{"compound": "PbCaBr₄", "space_group": "#12", "method": "r2SCAN+rVV10", "ρ [g cm⁻³]": 4.65, "energy relative to competing phases [meV atom⁻¹]": 17, "E_coh [eV atom⁻¹]": 3.53}
{"compound": "Co₃Fe", "space_group": "#221", "method": "PBE", "ρ [g cm⁻³]": 8.68, "energy relative to competing phases [meV atom⁻¹]": 45, "E_coh [eV atom⁻¹]": 4.98, "total DOS at the Fermi energy [per eV per atom]": 0.97}
{"compound": "Fe₃MnAs₄", "space_group": "#6", "method": "r2SCAN", "ρ [g cm⁻³]": 7.37, "energy relative to competing phases [meV atom⁻¹]": 38, "E_coh [eV atom⁻¹]": 3.74, "total DOS at the Fermi energy [per eV per atom]": 0.29}
{"compound": "AmAsS", "space_group": "#129", "method": "r2SCAN", "ρ [g cm⁻³]": 9.00, "E_coh [eV atom⁻¹]": 4.18, "total DOS at the Fermi energy [per eV per atom]": 0.80}
{"compound": "GaMn₄LiAs₄", "space_group": "#121", "method": "r2SCAN", "ρ [g cm⁻³]": 4.77, "E_coh [eV atom⁻¹]": 3.32}
{"compound": "FeBiSr₂O₆", "space_group": "#155", "method": "r2SCAN+U", "ρ [g cm⁻³]": 6.65, "energy relative to competing phases [meV atom⁻¹]": 28}
{"compound": "monoclinic sodium hexafluoroscandate", "method": "r2SCAN", "ρ [g cm⁻³]": 2.93, "E_coh [eV atom⁻¹]": 4.77, "lab value": "density = 2.87 g/cm³ (β, X-ray density, X-ray diffraction)"}
{"compound": "AlMgLiF₆", "space_group": "#146", "method": "r2SCAN", "ρ [g cm⁻³]": 3.05, "energy relative to competing phases [meV atom⁻¹]": 25, "E_coh [eV atom⁻¹]": 5.05}
{"compound": "GaNi₄Mn₂Ge", "space_group": "#123", "method": "r2SCAN", "ρ [g cm⁻³]": 8.42, "energy relative to competing phases [meV atom⁻¹]": 11, "E_coh [eV atom⁻¹]": 4.31, "total DOS at the Fermi energy [per eV per atom]": 0.50}
{"compound": "WOsB4", "space_group": "Pmma", "method": "PBE", "ρ [g cm⁻³]": 12.44, "energy relative to competing phases [meV atom⁻¹]": -48, "E_coh [eV atom⁻¹]": 7.31, "total DOS at the Fermi energy [per eV per atom]": 0.20}
{"compound": "Mn4NiSiP4", "space_group": "I-42m", "method": "r2SCAN", "ρ [g cm⁻³]": 4.42, "energy relative to competing phases [meV atom⁻¹]": 202, "E_coh [eV atom⁻¹]": 3.92}
{"compound": "MnS₂ (manganese disulphide)", "space_group": "#11", "method": "PBE", "ρ [g cm⁻³]": 3.07, "E_coh [eV atom⁻¹]": 3.92, "total DOS at the Fermi energy [per eV per atom]": 0.19, "lab value": "MnS2 (hauerite, Pa-3): density = 3.5 g/cm³ (specific gravity of natural mineral)"}